First-principles data

Within BLYP, Al$_{20}$Ti$_{2}$La (Fd$\bar{3}$m) is found to have a longitudinal speed of sound of 6.56 km/s, a transverse speed of sound of 3.96 km/s and a Debye temperature of 495 K.